DFT results

| Crystal | Space group | Case | Theory | Remark | Result |
|---|---|---|---|---|---|
| isolated Sn adatom at a close-packed step edge of Au(100) | - | - | r2SCAN+rVV10 | - | distance to the nearest Au atom (at the step's foot) 2.79 Å; Bader charge (at the step's foot) 0.73 e; magnitude of its Hirshfeld spin moment (at the step's foot) 0.00 μB |
| bilayer of GaSe-type Ga2SSe (S-Ga-Ga-Se from the bottom) on HfS2 sliding from AbC AccA to AbC BaaB stacking | - | stacking sequence read from the bottom up, capital letters denote anions, lattice-matched by strain | r2SCAN+rVV10 | not checked against measurements; the shear stress is rough | peak interlayer shear stress (out of AbC AccA stacking) 327 MPa |
| hydroxylated hexagonal La2O3(0001) with 10.0 × 10¹⁴ OH per cm² | - | band of the symmetric La-O stretch of OH bonded to Hf and two La (mixed with the antisymmetric La-O stretch of O bonded to Hf and three La; skeletal bend at Hf bonded to two Cl and four O; one mode per cell) at the reacting site after the step O-HfCl3* + H2O → O-HfCl2(OH)* + HCl (earlier: HfCl4 binds at O-H and loses Cl as HCl), supercell cross-section 1.2 nm² | GGA-PBEsol | one of several forms of this termination; the product may have lower forms | mean length of the stretching bonds 2.503 Å |
| dissociation of adsorbed AlH(CH3)Cl into adsorbed AlHCl and CH3 on the Al-terminated Ni2Al3(10-11) surface | - | - | harmonic transition-state theory on r2SCAN+rVV10//rev-vdW-DF2 | the same calculation in rev-vdW-DF2 missed its lab check on barriers | log10 of the forward rate constant in s⁻¹ (200 °C) 3.4; log10 of the forward rate constant in s⁻¹ (300 °C) 5.0; log10 of the forward rate constant in s⁻¹ (400 °C) 6.1; log10 of the backward rate constant in s⁻¹ (300 °C, per site at unit coverages) 4.9; log10 of the reaction probability per collision from the gas (300 °C) 0.0 |
| alpha-Al2O3 | - | Y-Y pair (Y_{Al}–Y_{Al}), minimum-energy configuration at every charge state | r²SCAN | not checked against measurements | transition level above valence band (0/-1) 7.03 eV; pressure coefficient of the transition level's height above the valence band (0/-1) 21 meV/GPa; pressure coefficient of the transition level's depth below the conduction band (0/-1) 28 meV/GPa |
| Mo2C | No. 60 | N bound to the C vacancy, N coordinated by 6 Mo, vacancy formation energy included, N referenced to N2 gas and removed C to elemental C | PBEsol on rescaled r2SCAN geometries | not checked against measurements | solution energy (without zero-point energy) -0.65 eV; solution energy (with zero-point energy from r2SCAN) -0.63 eV |
| single Hf atom adsorbed on Ta(100) | - | - | GGA-PBEsol | the same calculation in r2SCAN+rVV10 missed its lab check on metal adatoms | adsorption energy from the free atom (negative if bound) -6.346 eV |
| bilayer AlTe (GaSe type), antiparallel, AbbA CbbC | - | stacking notation starts at the bottom, capitals mark anions | optB86b-vdW | not checked against measurements | valence band maximum relative to the vacuum above -5.176 eV; conduction band minimum relative to the vacuum above -3.733 eV |
| amorphous gallium zinc oxide with an atomic Ga:Zn ratio of 1:1 | - | O atom (bonded to 2 Ga and 1 Zn; 3.17 Å from the defect) (the lower in coupling of 2 such) at an O vacancy (charge +2; the missing O was bonded to 2 Ga and 1 Zn; nearest metals Ga at 1.9 Å, Zn at 2.0 Å, Ga at 2.7 Å, Ga at 3.3 Å and Zn at 3.4 Å) | r²SCAN | such values missed their lab check; a learned potential made the glass | quadrupole coupling C_Q of ¹⁷O 5.27 MHz; field-gradient asymmetry η 0.13 |
| freestanding (-111)-oriented monoclinic Hf0.5Zr0.5O2 (P21/c) thin film with a thickness of 6 cation layers | - | alternating Hf/Zr cation planes, unpassivated, 2 Nd_Hf + 1 V_O per 44 Å² surface cell, dopants in the top cation layer | one-shot HSE06 on r2SCAN+rVV10 orbitals and geometries | not checked against measurements | solution energy (taking up hexagonal Nd2O3 and giving off monoclinic HfO2) -0.537 eV per Nd |
| amorphous gallium zinc oxide with an atomic Ga:Zn ratio of 5:1 | - | Ga atom (bonded to 4 O; 3.88 Å from the defect) at an O vacancy (charge 0; the missing O was bonded to 3 Ga; nearest metals Ga at 1.6 Å, Ga at 1.6 Å, Ga at 2.9 Å, Zn at 3.7 Å and Ga at 3.7 Å) | r²SCAN | such values missed their lab check; a learned potential made the glass | quadrupole coupling C_Q of ⁷¹Ga 11.3 MHz; field-gradient asymmetry η 0.64 |
| amorphous As2Se3 | - | reaction As-Se + HF → As-F + H-Se of one molecule with one As-Se bond, at one 2.4 Å bond picked as typical, with the attacked As bonded to 3 Se, and the leaving Se to 2 As at an angle of 100° to the bond, with the molecule beside it, before it reacts | r2SCAN+rVV10 | a learned potential made the glass | Bader charge of the attacked As 0.49 e; Bader charge of the leaving Se -0.31 e; Bader charge of the molecule's F -0.80 e; Bader charge of the transferred H 0.70 e |
| unmodified MgO (100) surface | - | ordered monolayer of the carboxylic acid C7H6O2 (R-COOH → RCOO* + H*, R = phenyl, H* on a surface anion), coverage 4.55 molecules nm⁻², 2 per surface cell | r2SCAN+rVV10 on rev-vdW-DF2 geometries | this kind of calculation missed its lab check; such changes were mostly too negative | change in work function on coating (the step in the vacuum level, with no band bending) 0.48 eV |
| the reaction TaF* → Ta* + F* on Si-terminated TaSi2(10-12) precovered with 15.7 Si per nm² | - | 1.53 nm² cell | rev-vdW-DF2 | this method puts whole depositions too far uphill; the surface itself rearranges; the layer rearranges into a lower form than its reference; an adsorbed state may be short-lived; the layer has a lower arrangement that the search missed; the layer is metastable | reaction energy (each species adsorbed separately) 0.52 eV |
| ZnO in the flat-layer P6_3/mmc-type hexagonal structure (planarity imposed), with Na on 16.7% and Y on 16.7% of cation sites | - | 0 GPa, Zn32Na8Y8O48 quasirandom supercell, single configuration | r2SCAN+rVV10 | not checked against measurements | energy relative to the wurtzite phase 32.7 meV per formula unit |
| amorphous In-Ga-Zn-O (In:Ga:Zn = 1:1:2) | - | O atom (bonded to 2 In and 2 Zn; 2.78 Å from the defect) at an O vacancy holding one H (charge -1; as H on metal; the missing O was bonded to 1 In and 3 Zn; nearest metals Zn at 1.7 Å, In at 1.8 Å, Zn at 2.2 Å, Zn at 2.5 Å and Zn at 3.5 Å) | LAK on r2SCAN geometries | such values missed their lab check; a learned potential made the glass; it may ionize in a larger cell; metals trap two of the electrons, and in HSE06 such forms are almost never as stable as charge +1 | quadrupole coupling C_Q of ¹⁷O -2.75 MHz |
| TiSi2 | No. 70 | freestanding (111) thin film (t = 0.87 nm), a<b<c axis convention, 14 atomic layers, both sides ending in Si with the cut 0.28 Å above the next Si layer, ordered layer of adsorbed O (4.4 atoms/nm²) on the top surface, evaluated at 300 K for current along [10-1] | r²SCAN | not checked against measurements; partly reconstructed from the ideal cut | ballistic conductance per width 3.96 G₀/nm; ballistic conductance per cross-sectional area 0.354 ×10¹⁵ S/m²; ratio to the bulk's ballistic conductance per area 0.607; ratio to the bulk's conductivity (at the same constant relaxation time) 0.284 |
| Si-H bond cleavage of cluster SiH(CH3)2-H (H-rich SiC or SiCO model) by OH⁻(aq) | - | 3 added explicit waters, c(etchant) = 1 mol/L, along the associative path | LC-ωPBE-D3(BJ)/SMD//B3LYP-D4 | this method missed its lab check; the change with temperature is unreliable | log10 of the Eyring rate per bond in s⁻¹ (80 °C, 1 mol/L of etchant) -0.9 |
| reaction HfCp2Cl2(g) + SiCl4(g) + 8 H2(g) → HfSi(s) + 5 C2H4(g) + 6 HCl(g) | - | - | r2SCAN+rVV10//rev-vdW-DF2 | this method missed its lab check, putting depositions too far uphill | electronic reaction energy 6.65 eV; reaction free energy with each gas at 1 bar (200 °C) 5.56 eV; reaction free energy with each gas at 1 bar (300 °C) 5.20 eV; reaction free energy with each gas at 1 bar (400 °C) 4.87 eV |
| monoclinic HfO2 | No. 14 | Lu-Zr pair (Lu_{Hf}–Zr_{Hf}), charge +1, spin 1, about C1 symmetry, nucleus: O with 2 Hf at 2.04 to 2.09 Å and 1 Lu at 2.13 Å, 2.84 Å from the atom with the most spin | HSE | - | net p spin on the atom (in its PAW sphere) 0.046 electrons |
| CH3O* on Co/Si-terminated CoSi2(110) | - | cell cross-section 1.21 nm^2 | RPBE//rev-vdW-DF2 | not checked against measurements; the surface itself rearranges; at best metastable in rev-vdW-DF2; may be far too high, as forms that rebuild the surface were set aside | mean formation energy per adsorbate (13.2 per nm², against CH4(g), H2O(g) and H2(g)) 1.94 eV |
| near-interface C interstitial in nitrided SiO2/4H-SiC on the polar faces | - | 0.4 Å into the 4H-SiC from interface 1, the Si face, (0001), of 4H-SiC against nitrided SiO2, bonded to 4 Si at charge +2, bonded to 4 Si at charge -2 | HSE | one site in one model; the defect moves or rebonds away from this site; a charge may be bound only by the small cell; its depth differs with its charge | net spin moment (charge state +2) 0.00 μB; length of the C atom's shortest bond, to Si (charge state +2) 1.848 Å; intrinsic atomic orbital (IAO) charge of the C atom (charge state +2) -1.04 e |
| Si2N2O | No. 36 | Cu dopant on a Si site (Cu_{Si}), total magnetization (μB): 2 for q = -1, 1 for q = -2 | r²SCAN | such energies were too low in their lab check | vertical emission energy if radiative (electron capture at charge -1) 2.56 eV; vertical photoionization energy (electron release from charge -2) 3.85 eV; vertical emission energy if radiative (hole capture at charge -2) 1.78 eV; vertical photoionization energy (hole release from charge -1) 3.07 eV |
| amorphous indium gallium oxide with an atomic In:Ga ratio of 1:5 | - | Ga atom (bonded to 5 O; 3.74 Å from the defect) at interstitial H (charge +1; as a hydroxyl; nearest metals Ga at 2.4 Å, Ga at 2.5 Å, Ga at 2.7 Å, Ga at 2.7 Å and In at 3.5 Å) | HSE06 on r2SCAN geometries | such values missed their lab check; a learned potential made the glass; includes a lasting rearrangement of the glass | quadrupole coupling C_Q of ⁷¹Ga -23.9 MHz |